Zr5NiZn4 [No. 123] | r2SCAN | a: 3.292 Å | cell length c: 16.54 Å | mass density: 7.190 g/cc | average nearest-neighbor distance: 2.847 Å | smallest interatomic separation: 2.793 Å